| Compound | Symmetry | Method | Remark | Energy of mixing from AgBrCl and CuBrCl in the P2/m structure [meV/atom] |
|---|---|---|---|---|
| AgBr4Cl4Cu3 | #12 | OFR2 | doubtful: it includes the strain energy of another functional's geometry | -3.935 |